DFT results

Calculations on Hf2ZrSiO8 (I-4) with hybrid DFT (HSE06) (remark: doubtful: it includes the strain energy of another functional's geometry) yield a mixing energy relative to Zr3SiO8 and Hf3SiO8 in the I-42m structure of 0.545 meV atom⁻¹.